Ba₃Mg₄Zn₂Sb₆ (space group P31m, No. 157) by GLLB-SC => calculated band gap 1.18 eV